Simulation summary

1. Cu2AuAsSe4 (I-42m): HSE06 (remark: doubtful: the cell and its end members may not have kept one structure) formation energy referenced to the I-42m phases of Cu3AsSe4 and Au3AsSe4 -9.584 meV/atom